HSE06 hybrid DFT run on InZnFe4Ti6 (#139) finished: computed band gap = 0.00 eV
r2SCAN+D3(BJ)-ATM run on CrB-type yttrium monosilicide, -0.8% uniaxial strain parallel to [100] finished: computed band gap = 0.00 eV [lab value: unstrained YSi (Cmcm): band gap 0 eV (metallic, no gap)]
HSE06 hybrid DFT run on TiHf2SiO8 (#119), at 6 GPa finished: computed band gap = 5.63 eV
AK13 run on MgCa2O3 (#164) finished: computed band gap = 5.28 eV
MS2 run on AlGa2MgBa (#119) finished: computed band gap = 0.00 eV
HSE06 hybrid DFT run on MoAs2 (Pa-3) finished: computed band gap = 0.00 eV [lab value: MoAs2 (C2/m): band gap 0 eV (a metal, no gap)]
rVV10 run on zirconium monotelluride (#129), -1.2% biaxial strain parallel to (001) finished: computed band gap = 0.00 eV
r2SCAN meta-GGA run on BaIrF6 (R-3m), -1.5% biaxial strain in the (11-20) plane (remark: doubtful: the cells may be in different spin or electronic states, so their differences needn't come from the stated change) finished: computed band gap = 0.46 eV